Computed values

CaTi4Sn3O12 (P4mm) / r²SCAN / modulus of rigidity: 44 GPa / tensile modulus: 110 GPa
K2Au3Te3 (P-62m, hexagonal) / r²SCAN / modulus of rigidity: 10 GPa / tensile modulus: 27 GPa